DFT results

crystal; space group; system; functional; remark; vertical optical ionization energy, hole to the valence band, initial charge state +4 [eV]
ordered Hf0.5Zr0.5O2; Pc; sulfur atom occupying an oxygen lattice site, at an O site coordinated by 2 Hf and 1 Zr (mean distance 2.11 Å), magnetic moment 0 μB in charge state +4 and 1 μB in charge state +3, metastable configuration in charge state +4; DD-r2SCAN; "it has rearranged away from the named sites; one charge is never the lowest (negative U); the host also self-traps holes; such values missed their lab check"; 4.02